1. orthorhombic Sc3Zn9Al2 [Immm]: r²SCAN real part of the dielectric constant at a wavelength of 633 nm -3.2, ε_2 at 633 nm 20
2. hexagonal TmFeO3 [P63cm]: r2SCAN+U mean atoms-in-molecules (AIM) charge on Tm 2.21 e, mean atoms-in-molecules (AIM) charge on Fe 1.87 e, mean atoms-in-molecules (AIM) charge on O -1.36 e
3. triclinic Y3Fe2Al4 [P-1]: r²SCAN magnetisation μ_0M 0.31 T, spin polarization ratio at the Fermi level -10 %
4. orthorhombic LaIr [Pnma]: r²SCAN ρ × λ (worst axis) 60.8 ×10⁻¹⁶ Ω m²
5. hexagonal ScAuGe [P63mc]: r²SCAN average QTAIM atomic volume of Sc 11.3 Å^3, average QTAIM atomic volume of Au 25.1 Å^3, average QTAIM atomic volume of Ge 19.5 Å^3
6. rhombohedral Sr2Pd6SiP [R-3m]: r²SCAN bare Drude plasma energy 3.21 eV, lowest unscreened intraband plasma energy over electric-field directions 2.51 eV, lowest plasmon energy 10.31 eV, solar absorptance of an opaque sample 48 %, light transmittance τ_v of a 10 nm layer 30 %, width of the hyperbolic region 0.00 eV
7. triclinic BaSb2F12 [P-1]: r2SCAN+rVV10 modulus of rigidity 17.3 GPa, Young's modulus 42.9 GPa, lateral contraction ratio ν 0.24, mass per unit volume 4.86 g/cm³, bulk modulus of elasticity 27.5 GPa, A_U 0.81
8. Nb6MoPt [I4/mmm]: r²SCAN Nb 4d PDOS at E_F (states/eV/Nb atom) 0.69, Mo 4d PDOS at E_F (states/eV/Mo atom) 0.67, Pt 5d PDOS at E_F (states/eV/Pt atom) 0.68
9. Ca2Rh3Sb [R-3m]: r²SCAN bare Drude plasma energy 3.63 eV, lowest unscreened intraband plasma energy over electric-field directions 3.24 eV, lowest plasmon energy 9.67 eV, LSPR quality factor −ε′/ε″ (λ = 633 nm) 0.57, solar absorptance of an opaque sample 38 %, light transmittance τ_v of a 10 nm layer 31 %
10. orthorhombic Cu2MgO4 [Pbcm]: r2SCAN shifted to the HSE06 gap calculated optical absorption onset relative to E_g 0.18 eV, direct-transition absorption onset at α = 10 × 10⁴ cm⁻¹ 2.39 eV, direct-transition absorption coefficient α(589 nm) 0.93 per μm, ideal PCE at 0.5 μm absorber thickness (direct transitions only) 18.6 %
11. tetragonal BiIn2Se4 [P4/nnc]: r2SCAN+rVV10 modulus of rigidity 15.4 GPa, Young's modulus 37.5 GPa, lateral contraction ratio ν 0.22, mass per unit volume 6.00 g/cm³, bulk modulus of elasticity 21.1 GPa, A_U 0.82
12. MnNi15Al4 [P4/mmm]: r²SCAN bulk modulus B 198 GPa